Simulation summary

Compound, Case, Theory, Remark, Result
lanthanum-doped wurtzite GaN (16.7% of cation sites), "(0001) growth plane, +1% biaxial strain, one quasi-random Ga40La8N48 simulation cell, free of domain walls", LDA, not checked against measurements, elastic constant C11 254 GPa; elastic constant C12 119 GPa; elastic constant C13 102 GPa; elastic constant C33 278 GPa; elastic constant C44 67 GPa
reaction of Ti(OH)3(OSi(OH)3) with H2O in water to yield Si(OH)4 and Ti(OH)4, "purely implicit solvation in pure water, undissociated molecules at 1 M", PBE0-D3(BJ)/SMD//B3LYP-D4, checked against only a few measurements, reaction Gibbs energy Δ_rG at 25 °C 5.1 kJ mol⁻¹